Calculated properties

When TiRuTeO₇ [P2₁/c, no. 14] is calculated with r2SCAN+rVV10, the max. atomic moment is 0.89 Bohr magnetons, the spontaneous magnetization is 0.00 T and the FM stabilisation energy against the most favourable competing order is -176 meV per magnetic atom.

When Ni4Pd4H [C2/m] is calculated with DFT (r2SCAN), the max. atomic moment is 1.08 Bohr magnetons, the spontaneous magnetization is 0.48 T, the magnitude of the spin polarization at the Fermi level is 68 % and the FM stabilisation energy against the most favourable competing order is 10.7 meV per magnetic atom.

We ran r2SCAN+U on SrFe2O3(O2) [P2/c] and found that its max. atomic moment is 3.89 Bohr magnetons, its spontaneous magnetization is 0.00 T and its FM stabilisation energy against the most favourable competing order is -234 meV per magnetic atom.

When Ti₂O₃ [Fddd, no. 70] is calculated with r2SCAN+U, the max. atomic moment is 0.69 Bohr magnetons, the spontaneous magnetization is 0.00 T and the FM stabilisation energy against the most favourable competing order is -47 meV per magnetic atom.

We ran DFT (r2SCAN) on ScTa₂Mo₂Co₁₀Zn₅ [I4/mmm, no. 139] (remark: the magnetic order is undecided) and found that its max. atomic moment is 1.39 Bohr magnetons, its spontaneous magnetization is 0.07 T, its magnitude of the spin polarization at the Fermi level is 17 % and its FM stabilisation energy against the most favourable competing order is -87 meV per magnetic atom.

When V₂MoO₅ [P2/c, no. 13] is calculated with r2SCAN+U (remark: the magnetic order is undecided), the max. atomic moment is 1.68 Bohr magnetons, the spontaneous magnetization is 0.00 T and the FM stabilisation energy against the most favourable competing order is -9 meV per magnetic atom.

When MoMn4Fe3 [Fmmm] is calculated with DFT (r2SCAN), the max. atomic moment is 3.31 Bohr magnetons, the spontaneous magnetization is 0.75 T and the magnitude of the spin polarization at the Fermi level is 28 %.

When BaRu₂O₅ [P6̄m2, no. 187] is calculated with DFT (r2SCAN) (remark: the magnetic order is undecided), the max. atomic moment is 1.22 Bohr magnetons, the spontaneous magnetization is 0.04 T, the magnitude of the spin polarization at the Fermi level is 12 % and the FM stabilisation energy against the most favourable competing order is -3 meV per magnetic atom.

We ran DFT-PBEsol on CoCu [P-3m1] (remark: the magnetic order is undecided) and found that its max. atomic moment is 1.68 Bohr magnetons, its spontaneous magnetization is 0.00 T, its magnitude of the spin polarization at the Fermi level is 0.00 % and its FM stabilisation energy against the most favourable competing order is -2 meV per magnetic atom.

When GeV₂S₇ [P1, no. 1] is calculated with r2SCAN+rVV10 (remark: the magnetic order is undecided), the max. atomic moment is 0.92 Bohr magnetons, the spontaneous magnetization is 0.04 T and the FM stabilisation energy against the most favourable competing order is -1 meV per magnetic atom.

When CuO [P3₁21, no. 152] is calculated with r2SCAN+U, the max. atomic moment is 0.64 Bohr magnetons, the spontaneous magnetization is 0.00 T and the FM stabilisation energy against the most favourable competing order is -46.4 meV per magnetic atom. In experiments on CuO (C2/c), the ordered moment is 0.6 μB (for Cu, approximate).

We ran r2SCAN+rVV10 on Bi₂IrO₇ [Imma, no. 74] and found that its max. atomic moment is 0.62 Bohr magnetons, its spontaneous magnetization is 0.00 T, its magnitude of the spin polarization at the Fermi level is 0.00 % and its FM stabilisation energy against the most favourable competing order is -35 meV per magnetic atom.